Simulation summary

revPBE predicts that NbP [P63/mmc] has a volume of 16 Å³ per atom.